Q: What does MACE-MPA-0 (machine-learned potential) give for trigonal Hf$_3$S$_3$Te$_2$Se (space group P31m) (remark: doubtful: it includes the strain energy of another functional's geometry)?
A: The mixing energy relative to HfSSe and HfSTe in the P3m1 structure is -6.341 meV per atom.

Q: What does PBE+D3(BJ) give for trigonal Hf$_3$S$_3$TeSe$_2$ (space group P31m)?
A: The mixing energy relative to HfSSe and HfSTe in the P3m1 structure is 5.792 meV per atom.